| formula | space group | system | functional | result |
|---|---|---|---|---|
| Rb$_{24}$Th$_{12}$Se$_{37}$ | P1, triclinic | - | r²SCAN+rVV10 | formation energy -1.79 eV per atom |
| LuB$_{4}$ | P4/mbm, tetragonal | - | r²SCAN, from the Fermi surface | mean plasma frequency 3.47 eV |
| Ba$_{6}$SrYb$_{2}$Al$_{6}$O$_{18}$ | Pnnm, orthorhombic | - | HSE06 | calculated least direct gap 2.00 eV |
| V$_{3}$B$_{4}$ | P4$_{2}$/nmc, tetragonal | - | phonons alone in r²SCAN, at 300 K | mean free path of electrons at 300 K in r2SCAN 10.7 nm |
| PbSn$_{2}$GeTe$_{4}$(11$\bar{2}$) | Cm, monoclinic | - | r²SCAN+rVV10 | surface energy 0.39 J/m² |
| FeCoPt$_{2}$ | P4/mmm, tetragonal | - | r²SCAN | volume 13.7 Å³ per atom |
| Mn10FeGe9N20 | I-4 | - | r²SCAN | size of the spin polarisation at Fermi level 100 %; lead of parallel spins over the best other order -344 meV per magnetic atom |
| LaY3O6 | Ia-3 | window: 120 400 | r²SCAN | strongest Raman line between 120 and 400 cm⁻¹ 360 cm⁻¹; scattering efficiency of the strongest Raman line between 120 and 400 cm⁻¹ 172.9 10⁻⁹ per cm and steradian; scattering efficiency of all the Raman lines between 120 and 400 cm⁻¹, longitudinal ones aside 217.0 10⁻⁹ per cm and steradian; share of the strongest Raman line between 120 and 400 cm⁻¹ in the spectrum's area 64 %; highest vibration at Γ, without the longitudinal shift 572 cm⁻¹ |